DFT-LDA predicts that Ag4TeSeS6 (P1, #1) (remark: doubtful: it includes the strain energy of another functional's geometry) has an excess enthalpy over a mechanical mixture of Cc Ag$_2$TeS$_3$ and Cc Ag$_2$SeS$_3$ of 3.252 meV/atom.
r2SCAN meta-GGA predicts that intermetallic Zr$_6$GaBi (Pm-3) has an a-axis lattice constant of 5.600 Å.
HSE06 hybrid DFT gives a neutral Zr vacancy in ZrNiInSe3 (Cmcm) (36-atom cell, from the pure elements) (remark: doubtful: it includes the strain energy of another functional's geometry) an E$_{form}$ of 5.28 eV.
DFT (PBEsol) gives Ca$_4$Zn$_2$Cd$_2$AsP$_3$ (Pm) a volume of 22.4 Å3/atom.